Calculated properties

When manganese-site palladium (Pd_Mn) in C38-type manganese aluminum germanide (1 in 8) is calculated with r²SCAN+rVV10 (remark: doubtful: it includes the strain energy of another functional's geometry), the substitution energy is 0.0 eV. When UPS in P4/nmm, tetragonal is calculated with DFT-LDA, the density of states within about 0.4 eV of the Fermi level is 1.700 states/eV per atom, the spin polarisation near the Fermi level is 51.78 % and the largest spin moment on one atom is 1.532 μB. Experiment gives it an ordered moment of 1.6 μB (ZrSiS type, for U). We ran HSE06 hybrid DFT on In substituting for Pb in alpha-PbO in P4/nmm (1 in 16) and found that its theoretical widest gap near the Fermi level is 1.299 eV, its theoretical gap between filled and empty levels is 1.299 eV, its net spin moment of the cell is 1 μB and its largest spin moment on one atom is 0.277 μB. When undoped PbO (α, P4/nmm) is measured, the band gap is 1.96 eV (direct). When intermetallic LuPd₃Au in Cm, monoclinic is calculated with r2SCAN meta-GGA, the volume is 17 Å³ per atom. We ran r2SCAN meta-GGA on the (10-11) surface of CaZn2P2 in P-3m1 (12.3 Å film) and found that its electron affinity is 3.8 eV. We ran BLYP on a (001)-oriented surface of CuTeSe in P2₁3, cubic (12.6 Å film) (remark: doubtful: it includes the strain energy of another functional's geometry) and found that its surface energy is -0.1 J/m². When the (110) surface of Mg3VRh4 in P4/mmm (8.6 Å film) is calculated with GGA-PBEsol, the surface energy is 1.9 J/m². When W substituting for Sc in ScNiZn4 in Pmma (1 in 4) is calculated with optB88-vdW (remark: doubtful: it includes the strain energy of another functional's geometry), the substitution energy is 3.1 eV. When a neutral tin vacancy (V_Sn) (site 6 of 6) in Sn₆Ge₉Si in Cm, monoclinic (32-atom cell, from the pure elements) is calculated with HSE06 hybrid DFT (remark: doubtful: it includes the strain energy of another functional's geometry), the formation energy is 1.8 eV. When a (112̄0)-oriented surface of Sn₂GeSe₃ in P3m1, trigonal (4.1 Å film) is calculated with PET-OMAD-S (machine-learned potential), the surface energy is 0.2 J/m². When a two-dimensional structure of CaSn₂O₃ (calcium tin oxide) in Pnma, orthorhombic (1 layer) is calculated with HSE06+D3, the electron affinity is 2.4 eV. When Mg₂CdN₂ (magnesium cadmium nitride) in I4/mmm, tetragonal is calculated with HSE06 hybrid DFT (remark: doubtful), the theoretical smallest direct gap is 0.627 eV. We ran r2SCAN meta-GGA on a (001)-oriented surface of intermetallic Ti₅Nb₂ in C2/c, monoclinic (5.4 Å film) (remark: doubtful: the cells may differ in a second way, such as a distortion that only some of them made, so their differences needn't come from the stated change) and found that its work function is 3.6 eV. We ran r2SCAN meta-GGA on a neutral aluminum vacancy (V_Al) in intermetallic LaZnAl in C2/m, monoclinic (24-atom cell) and found that its mean outward shift of the defect site's first shell of neighbours is 0.112 Å and its largest shift of a host atom is 0.281 Å. We ran HISS on the (10-10) surface of In3Se in R-3m (5.7 Å film) (remark: doubtful) and found that its work function is 4.0 eV. We ran HSE06 hybrid DFT on a (010)-oriented surface of GaAlAsSb in Pmm2, orthorhombic (10.5 Å film) and found that its theoretical band gap is 1.0 eV.